Simulation summary

crystal, space group, case, theory, lattice parameter along the a axis [Å], unit-cell edge length b [Å], cell length c [Å], mass per unit volume [g/cm^3], mean nearest-neighbour (NN) spacing [Å], shortest Zn–neighbor distance in the first coordination shell [Å]
cadmium zinc gallium oxide (CdZnGa4O8), "C2/m, monoclinic", (001)-plane biaxial strain: +1%, PBE, 10.52, 6.212, 5.985, 6.041, 1.969, 2.121